DFT results

LDA run on SbSO [I4/mmm], +1% uniaxial strain along [110] finished: density of states within about 0.2 eV of the Fermi level = 0.118 states/eV per atom
PBEsol run on PtVNb6 [Pm-3] finished: density of states within about 0.2 eV of the Fermi level = 1.334 states/eV per atom, shear modulus (Hill average) = 79.13 GPa, Young's modulus (Hill average) = 210.4 GPa, elastic constant C11 = 346.1 GPa, elastic constant C12 = 135.8 GPa, elastic constant C44 = 65.33 GPa
PBEsol run on Sn2SiGe2 [R3m] finished: density of states within about 0.2 eV of the Fermi level = 0.122 states/eV per atom
PBEsol run on WTiS3Se [P3m1] finished: density of states within about 0.2 eV of the Fermi level = 0.346 states/eV per atom